Simulation summary

fluorite zirconium(IV) oxide by GLLB-SC => calculated energy gap 6.34 eV [measured: band gap = 5.8 eV (cubic fluorite, indirect)]
Zr₂S₃Te [P3m1, no. 156], in the Sn₂S₃Te lattice by BEEF-vdW (remark: doubtful: it relaxed to a cell whose proportions differ from the given one's by over 8%) => calculated energy gap 0.00 eV